First-principles data

Zr2Se3 (space group C2/m) | r²SCAN | atomic volume 23.2 Å^3/atom
Ba2BeSiO2N2 (space group C2), (100) surface | HSE06, as a correction to r²SCAN+rVV10 | IP_HSE06 2.15 eV | E_vac − EC (HSE06) -2.00 eV
B16C9N13 (space group P-3) | HSE06 | calculated direct band gap 2.14 eV
CdCu2SiS4(10-1) surface (space group C2/m) | r²SCAN+rVV10 | E_surf 0.16 J/m2
Pt2IrZr(212) surface (space group P4/mmm) | r²SCAN | E_surf 2.46 J/m2
Co2Cr (space group P63/mmc) | revTPSS | calculated band gap 0.00 eV
CdCu2GeTe2Se2 (space group C2) | HSE06 | calculated direct band gap 0.79 eV | calculated fundamental gap including spin–orbit effects 0.66 eV
YLa3Si4O14 (space group P1) | HSE06 | calculated band gap 6.79 eV
BiLaSe(110) surface (space group P4/nmm) | r²SCAN+rVV10 | electron work function 3.59 eV
PbO2 (space group Pa-3) | HSE06 | calculated band gap 2.24 eV [measured: PbO2 (β, P42/mnm): optical gap = 1.7 eV]
Ti5Na2O11 (space group C2/m), helium interstitial (He_i) | PBEsol | binding energy of a single interstitial He atom -0.60 eV | effective volume of one added helium atom 4.4 Å³ | change in total cell magnetisation on addition of one helium atom 0.00 Bohr magnetons
SeO2 (space group Pbcm) | G0W0 with spin-orbit coupling | calculated band gap 5.33 eV
α-cristobalite GeO2 (space group P41212) | r²SCAN | theoretical density 3.93 g cm⁻³ | energy above the lowest-energy combination of other phases 72 meV atom⁻¹ | cohesive energy Ec 4.93 eV atom⁻¹ [measured: GeO2 (phase not stated): cohesive energy = 5.01 eV per atom (heats of formation); GeO2 (rutile structure, P42/mnm): density = 6.279 g/cm³ (298 K)]
Li2CaMgAl2N4 (space group Pc) | r²SCAN | ε_elec from r2SCAN 4.68
Sc2CoBiCaI4(11-20) surface (space group R3m), no spin | r²SCAN+rVV10 | E_surf 0.63 J/m2
VCu2AgTe4 (space group P-42m) | HSE06 | calculated direct band gap 1.28 eV | calculated fundamental gap including spin–orbit effects 0.99 eV
NbScBa3O6Br (space group P4/nmm) | r²SCAN+rVV10 | theoretical density 5.92 g cm⁻³ | energy above the lowest-energy combination of other phases 53 meV atom⁻¹ | cohesive energy Ec 6.23 eV atom⁻¹ | DOS at the Fermi level 0.16 per eV per atom
CaY2Te4 (space group R-3m) | DD-RSH-CAM with spin-orbit coupling | offset of the lowest direct gap above the band gap calculated with DD-RSH-CAM 0.81 eV
SbTe2 (space group C2/m), hydrogen interstitial (H_i) | the study of a defect (r²SCAN+rVV10, against HSE06's band edges) | E_form (mid-gap Fermi level, growth conditions favoring the defect) 1.43 eV
SnCdAg2Se4 (space group Pc) | r²SCAN+rVV10 | atomic volume 27.6 Å^3/atom
Al2Pt2Ca(102) surface (space group I4/mmm) | r²SCAN | E_surf 1.29 J/m2
SrBaTe2 (space group R-3m) | r²SCAN+rVV10 | E_f -2.07 eV atom⁻¹
SbAs3O9(10-2) surface (space group P21/c) | r²SCAN | E_surf 0.38 J/m2
Na3Y4AgSe6S2 (space group R-3m) | derived from HSE06, and from the study of doping limits (r²SCAN, against HSE06's band edges) | energy span from the hole-doping limit to the electron-doping limit 0.50 eV
SnLiNaTe2 (space group Pnma) | r²SCAN+rVV10 | theoretical density 4.71 g cm⁻³ | cohesive energy Ec 2.98 eV atom⁻¹
Th3CeO8 (space group Pm-3m) | r²SCAN | calculated band gap 2.13 eV
WTa3Tl4O12 (space group R-3m) | r²SCAN+rVV10 | theoretical density 9.67 g cm⁻³ | energy above the lowest-energy combination of other phases -7 meV atom⁻¹ | cohesive energy Ec 6.19 eV atom⁻¹ | DOS at the Fermi level 0.08 per eV per atom
VScO4(010) surface (space group P2/c) | band alignment in G0W0 (on r²SCAN's bands) | ionization energy (G0W0) 8.63 eV | EA (G0W0) 5.21 eV
TmCu3I3Br3 (space group P-31m) | r²SCAN | compression modulus 12 GPa
Zr3SbO8 (space group P1) | r²SCAN | compression modulus 179 GPa
PbPt5CsTe2 (space group Cmmm) | r²SCAN | calculated band gap 0.00 eV
Y5Pt3 (space group P63/mcm) | r²SCAN | atomic volume 23.9 Å^3/atom